tetragonal WSi2 [I4/mmm, #139], Ge_Si, 1-in-18 replacement / PET-OMat-S (machine-learned potential) / ΔE_sub 0.7 eV
tetragonal SiGeC2 [P-4m2, #115] / PBE / static εr 11
monoclinic TiGeSi (001) surface [C2/c, #15], 4.3-Å-thick slab / PBEsol / D(E) averaged from about 0.2 eV below to about 0.2 eV above EF 0.794 states/eV per atom
orthorhombic In2GaPAs2 (100) surface [Imm2, #44], 6.3-Å-thick slab / PBE / ionization potential 5.0 eV
D0c Pt3Al / r²SCAN / lattice parameter a 5.474 Å / c lattice constant 7.888 Å
Li2PbGeS4 [I-42m], neutral Pb vacancy, 32-atom cell, from the pure elements / r²SCAN / E_f 3.9 eV
hexagonal hafnium zirconium nitride (HfZrN2) [P-6m2, #187], (11-20) slab, 4.8-Å-thick slab / WC / electron work function 3.1 eV
tetragonal indium yttrium aluminum nitride (InYAl2N4) [P-42m, #111], C_N, 25% C doping / PBEsol / net spin magnetisation per cell 1 Bohr magnetons / largest local magnetic moment (spin contribution) 0.440 Bohr magnetons